Computed values

A neutral C vacancy (next to 3 Nb and 1 Si) in NbSiC2 in P63mc (32-atom cell) was studied in PBE, where its density of states within about 0.4 eV of the Fermi energy equals 0.393 states/eV per atom.
An Y$_{Sc}$ center in AlSc$_{3}$ in No. 194 (16.7% Y) was studied in PBEsol, where its density of states within about 0.4 eV of the Fermi energy equals 1.287 states/eV per atom.
Within PBEsol, a Sn$_{Mg}^{0}$ center (site 1 of 7) in Mg$_{14}$SbSn in No. 38 (32-atom cell) (remark: doubtful) is found to have a density of states within about 0.4 eV of the Fermi energy of 0.414 states/eV per atom.
Cu$_{3}$Se$_{2}$ in No. 35 was studied in PBE+D3(BJ), where its density of states within about 0.4 eV of the Fermi energy equals 0.474 states/eV per atom.
Within PBEsol, a neutral O interstitial in PtTe in R-3m (28-atom cell) is found to have a density of states within about 0.4 eV of the Fermi energy of 0.433 states/eV per atom.
Mo$_{2}$NbO$_{10}$V in No. 99 was studied in PW91 (remark: doubtful), where its density of states within about 0.4 eV of the Fermi energy equals 0.242 states/eV per atom and its spin polarisation of the electronic states near the Fermi level equals -9.10 %.
A V$_{I}^{0}$ center in iron(II) iodide (FeI$_{2}$) in No. 164 (24-atom cell) was studied in r²SCAN+rVV10, where its density of states within about 0.4 eV of the Fermi energy equals 0.548 states/eV per atom, its spin polarisation of the electronic states near the Fermi level equals -39.61 %, its total spin magnetic moment of the cell equals 0.760 μB and its largest local magnetic moment (spin contribution) equals 3.481 μB.
Within r2SCAN, a Ga$_{Ge}$ center in A15 GeMo$_{3}$ in No. 223 (12.5% Ga) is found to have a density of states within about 0.4 eV of the Fermi energy of 0.478 states/eV per atom.
Within PBE, ordered Ba$_{2}$MgInSi$_{1.5}$Ge$_{0.5}$ in No. 42 is found to have a density of states within about 0.4 eV of the Fermi energy of 0.479 states/eV per atom.
Within rev-vdW-DF2, ordered PtS$_{0.75}$Se$_{1.25}$ in No. 156 is found to have a density of states within about 0.4 eV of the Fermi energy of 0.221 states/eV per atom.
Within PBE+D3(BJ), ordered NbW$_{0.5}$Mo$_{0.5}$S$_{4}$ in No. 25 is found to have a density of states within about 0.4 eV of the Fermi energy of 0.438 states/eV per atom.
A neutral Zr vacancy in ZrMoS4 in Pmma (24-atom cell) was studied in LDA, where its density of states within about 0.4 eV of the Fermi energy equals 0.595 states/eV per atom.
Within LDA, a V$_{Al}^{0}$ center (next to 7 Al and 5 Ni) in Al$_{5}$Ni$_{3}$ in No. 12 (32-atom cell) is found to have a density of states within about 0.4 eV of the Fermi energy of 0.425 states/eV per atom.
Within r2SCAN, a S$_{P}$ center in FPPb$_{2}$ in No. 166 (25% S) (remark: doubtful) is found to have a density of states within about 0.4 eV of the Fermi energy of 0.197 states/eV per atom.
Within WC, Ni4Co3Pt in P4/mmm is found to have a density of states within about 0.4 eV of the Fermi energy of 1.240 states/eV per atom, a spin polarisation of the electronic states near the Fermi level of -61.50 % and a largest local magnetic moment (spin contribution) of 1.760 μB.
WO2 in P21/c was studied in AM05, where its density of states within about 0.4 eV of the Fermi energy equals 0.244 states/eV per atom.
Within PBEsol, SnSiGe2 in R3m is found to have a density of states within about 0.4 eV of the Fermi energy of 0.079 states/eV per atom.
Within PBE, a P$_{Ge}$ center (site 1 of 2) in ordered Si$_{1.5}$Ge$_{0.5}$C in No. 6 (1 in 4) is found to have a density of states within about 0.4 eV of the Fermi energy of 0.135 states/eV per atom.
Within r2SCAN, Cu$_{2}$FN in No. 115 is found to have a density of states within about 0.4 eV of the Fermi energy of 0.356 states/eV per atom.
Within PW91, a P$_{C}$ center (next to 6 Ta) in CNNbTa in No. 156 (1 in 8) is found to have a density of states within about 0.4 eV of the Fermi energy of 0.364 states/eV per atom.
A N$_{C}$ center (site 1 of 2) in AlC$_{4}$SiTa$_{6}$ in No. 187 (1 in 16) was studied in PBEsol, where its density of states within about 0.4 eV of the Fermi energy equals 0.331 states/eV per atom.
A S$_{Sb}^{0}$ center in costibite cobalt antimony sulfide in No. 31 (24-atom cell) was studied in r2SCAN, where its density of states within about 0.4 eV of the Fermi energy equals 0.255 states/eV per atom.
NiPt$_{3}$Si$_{4}$ in No. 6 was studied in PBE, where its density of states within about 0.4 eV of the Fermi energy equals 0.266 states/eV per atom.
NiPt$_{2}$RuSi$_{4}$ in No. 6 was studied in LDA, where its density of states within about 0.4 eV of the Fermi energy equals 0.325 states/eV per atom.